1. gas-phase ion-pair formation e⁻ + AlF3(SMe2) → AlF3⁻ + Me2S⁺ + e⁻: CCSD(T)//ωB97X-D3(BJ) (remark: not checked against measurements) thermodynamic threshold energy at 0 K 8.98 eV
2. the gas-phase ion-pair formation e⁻ + SiH(OH)2 → SiH(OH)⁺ + OH⁻ + e⁻: r2SCAN-D4//ωB97X-D3(BJ) (remark: not checked against measurements) thermodynamic threshold energy at 0 K 11.01 eV
3. gas-phase dissociative ionization e⁻ + GeHEt2 → GeEt2⁺ + H + 2 e⁻: CCSD(T)//ωB97X-D3(BJ) (remark: not checked against measurements) thermodynamic threshold energy at 0 K 10.02 eV
4. gas-phase dissociative ionization e⁻ + LaMeCl2 → LaCl2⁺ + CH3 + 2 e⁻: PBE0-D3(BJ)//ωB97X-D3(BJ) (remark: not checked against measurements) thermodynamic threshold energy at 0 K 8.64 eV
5. dissociative ionization of gaseous CoF(CO) to CoF⁺ + CO + 2e⁻ by electron impact: CCSD(T)//ωB97X-D3(BJ) (remark: not checked against measurements; a large triples correction) thermodynamic threshold energy at 0 K 10.63 eV
6. electron-impact polar dissociation of YS gas to S⁻ + Y⁺: PBE0-D3(BJ)//ωB97X-D3(BJ) (remark: not checked against measurements; a ground state's spin is unsure) thermodynamic threshold energy at 0 K 9.65 eV
7. the gas-phase ion-pair formation e⁻ + SF2 → SF⁺ + F⁻ + e⁻: CCSD(T)//ωB97X-D3(BJ) (remark: not checked against measurements) thermodynamic threshold energy at 0 K 10.57 eV
8. gas-phase dissociative ionization e⁻ + AlH(OiPr) → AlH + OiPr⁺ (rearranged) + 2 e⁻: PBE0-D3(BJ)//ωB97X-D3(BJ) (remark: not checked against measurements) thermodynamic threshold energy at 0 K 9.11 eV